We ran r2SCAN on Sn substituting for Rh at the Σ3 (112)[1-10] symmetric tilt grain boundary in CsCl-type RhAl (substituting on the most compressed Rh site, one solute atom per 0.87 nm²) (remark: not checked against measurements) and found that its solute segregation energy, referenced to a substitutional site in bulk RhAl (negative values favour segregation) is -0.44 eV.

When a self-supporting film (orientation (001), thickness 1.88 nm) of IrSi (Pnma) (24-atomic-layer slab, both surfaces Si-terminated, unrelaxed spacing of 0.89 Å to the subsurface Ir layer, T = 300 K, transport along [010]) is calculated with RPBE on rescaled r2SCAN geometries (remark: not checked against measurements), the conductance per unit width in the ballistic limit (Fermi energy shifted by -0.2 eV) is 13.3 G₀/nm, the conductance per unit width in the ballistic limit (Fermi energy shifted by -0.1 eV) is 14.3 G₀/nm, the conductance per unit width in the ballistic limit (Fermi energy shifted by +0.1 eV) is 15.3 G₀/nm and the conductance per unit width in the ballistic limit (Fermi energy shifted by +0.2 eV) is 15.6 G₀/nm.

When a hydroxyl's O at interstitial H (charge +1) in amorphous In-Ga-O with In:Ga = 1:1 is calculated with r2SCAN ΔSCF (remark: a learned potential made the glass; some sites include a lasting rearrangement of the glass), the O 1s ΔBE spread (1σ over 32 sites) is 0.36 eV.

When the aqueous cleavage of the Si-O bond of Si(C(CH₃)₃)(OH)₂-OSiH₃ (a cluster model of a low-k film or a silane's monolayer) by HF₂⁻ (3 additional explicit water molecules, 1 M etchant, associative mechanism) is calculated with ωB97M-V/C-PCM//B3LYP-D4 (remark: this method missed its lab check), the reactant-complex free energy at 25 °C, referenced to the free reactants is 11.3 kJ mol⁻¹, the G(TS1) − G(separated reactants) for Si–F formation at 25 °C is 69.9 kJ mol⁻¹, the ΔG_IM relative to the sum of the isolated reactants (adduct intermediate, T = 25 °C) is 59.0 kJ mol⁻¹, the ΔG(TS2, Si–O cleavage + H transfer) vs. separated reactants at 25 °C is 62.9 kJ mol⁻¹ and the G_rel of the product complex (25 °C, reference: infinitely separated reactants) is 12.0 kJ mol⁻¹.